Calculated properties

HSE06@PBE predicts that zinc-blende HfC (space group F-43m) (remark: doubtful: the step to a band edge, which was taken from another method's bands, may not hold here) has a theoretical E_g of 0.92 eV.

GGA-PBE predicts that neutral interstitial Al (Alᵢ) in wurtzite aluminum nitride (under -1.5% of biaxial strain in the (0001) plane, 36-atom cell) (remark: doubtful: the moment doesn't fit the electron count, so bands are partly filled on this k-mesh) has a total spin magnetic moment of the cell of 0.704 μB and a maximum local spin moment of 0.031 μB.

GGA-PBEsol gives the (100) orthorhombic Al₃N₂As surface (space group Imm2) (4.9 Å film) an electron affinity of 4.20 eV.

rev-vdW-DF2 predicts that monoclinic Tl₂Ti₂AsPSe₁₀ (space group Cm) has a unit-cell parameter a of 18.45 Å, a lattice parameter b of 7.292 Å, a cell length c of 6.618 Å, a crystal density of 5.285 g cm⁻³, a mean NN distance of 2.452 Å and a β (conventional cell) of 98.83 degrees.

GGA-PBE gives neutral Ga on the In site (Ga_{In}) in tetragonal InGaAl₂N₄ (space group I4̄) (32-atom cell) a theoretical width of the largest electronic gap close to E_F of 1.984 eV and a theoretical HOMO-LUMO energy gap ΔE_HL of 1.984 eV.

rVV10 predicts that Br substituting for Se (site 1 of 2) in alpha-AuSe (space group C2/m) (1 in 12) has a N(E) within ~0.4 eV of E_F of 0.219 states/eV per atom.

PBE+D3 gives the (112̄0) surface of rhombohedral sodium lanthanum oxide (NaLaO₂) (space group R3̄m) (5.5 Å film) (remark: doubtful: it includes the strain energy of another functional's geometry) a surface energy γ of 1.50 J m-2.

MACE-MPA-0+D3(BJ) (machine-learned potential) predicts that beta-bismuth monoiodide has a formation energy of -0.54 eV atom⁻¹. Experiment gives it a formation enthalpy of -13.33 kcal/mol (298 K).